Within optB88-vdW on rev-vdW-DF2 geometries, an ordered monolayer of the sulfonic acid C6H6O3S (R-SO3H → RSO3* + ½ H2, R = phenyl) on bare Ni(111) (4.81 molecules per nm², 2 per cell) (remark: not checked against measurements; uncertain by about 0.2 μB) is found to have a change in the ferromagnetic slab's spin moment on coating of 0.3 μB per molecule.